[HSE06 hybrid DFT] 4H-SiC in P63mc, vanadium (V, which isn't a vacancy) on Si's site next to interstitial F, 4H polytype, charge -1, spin 1/2, on the hexagonal site of Si, about Cs symmetry, nucleus: C with 3 Si at 1.85 to 1.87 Å and 1 V at 1.99 Å, 1.99 Å from the atom with the most spin (remark: a mean over unlike nuclei or directions): smallest-magnitude principal value of the ¹³C hyperfine tensor = -14.4 MHz, A(¹³C) principal value (second largest in magnitude) = -15.6 MHz, A(¹³C) principal value (largest in magnitude) = -18.9 MHz, core-polarization contribution to the ¹³C isotropic hyperfine coupling constant = 2.30 MHz